PdCu5 (Cmmm), (100) surface, 7.3 Å film / optB88-vdW / vacuum work function 4.78 eV
AuAg₅(101) slab (P4/mmm), 11.2-Å-thick slab / HSE / vacuum work function 4.17 eV
CuAuO₂(101̄0) slab (P6₃/mmc), 12.9-Å-thick slab / optPBE-vdW (remark: doubtful) / vacuum work function 5.99 eV
Pd₈SbSe₂(110) slab (C2/m), 7.7-Å-thick slab / HISS / vacuum work function 4.92 eV